Computed values

crystal, symmetry, system, theory, remark, γ_surf [J m⁻²]
Al5P3Sb2, No. 44, "(100) surface plane, 8.1 Å slab", r2SCAN+rVV10, doubtful: it includes the strain energy of another functional's geometry, 0.89
MoIr, P4/mmm, "(110) surface, 9.7 Å film", DFT (PBEsol), -, 3.56
Ti8Al, No. 139, "(001) surface plane, 3.9 Å slab", HSE03, doubtful: it includes the strain energy of another functional's geometry, 1.70
MgZnSe2, No. 33, "(010) surface plane, 8.2 Å slab", PET-OMat-S (machine-learned potential), -, 0.32
HfTiMoNi, No. 216, "(110) surface plane, 6.6 Å slab", MACE-MPA-0 (machine-learned potential), -, 1.94
Bi2O2S, No. 58, "(001) surface plane, 5.7 Å slab", HSE06 hybrid DFT, -, 0.77
Co2Pt, No. 139, "(110) surface plane, 5.6 Å slab", HSE06 hybrid DFT, doubtful: it includes the strain energy of another functional's geometry, 1.70
La2CrO6, No. 15, "(001) surface plane, 12.0 Å slab", HISS+SOC, doubtful: it includes the strain energy of another functional's geometry, 0.70